{"compound": "yttrium gallium nitride (Y₂Ga₃N₅)", "space_group": "R3̄m", "method": "GGA-PBEsol", "formation energy [eV per atom]": -0.7}